Within DFT-r2SCAN, the Σ13 (431)[-111] symmetric tilt grain boundary in diamond-cubic Ge is found to have a shortest Ge-Ge distance of 2.39 Å.